First-principles data

## Hf12O23 (Cm)
DD-r2SCANH with spin-orbit coupling results
calculated energy gap: 3.4 eV

## CsIn11Ni9Rb (R3m)
r2SCAN+rVV10 results
cell volume per atom: 23 Å³ per atom

## Ca3O13Sr2V3 (P-6)
r2SCAN+rVV10 results
ΔE vs. competing phases: 20 meV per atom

## Na2Se2 (0001) (P6_3/mmc)
r2SCAN+rVV10 results
specific surface energy: 0.5 J m⁻²

## Nb7PdS16 (1 0 0) (Pmma)
r2SCAN+rVV10 results
work function Φ: 6.0 eV

## RaSiSe3 (Pnma)
r2SCAN meta-GGA results
E_form: -1.3 eV atom⁻¹

## BiFH2O2 (Pmmn)
HSE06 hybrid DFT results
calculated energy gap: 3.1 eV

## BeCd3Se4 (P-43m)
DD-r2SCANH with spin-orbit coupling results
energy by which the lowest direct gap exceeds the band gap with the DD-r2SCANH functional: 0.00 eV